Calculated properties

compound, symmetry, case, method, mean atomic volume [Å^3/atom]
O4SnSr2, P4_2/ncm, +3.6% biaxial strain in the (001) plane, r2SCAN, 15.6
Ga2PbPtSr, I4mm, at 10 GPa, PBEsol, 20.5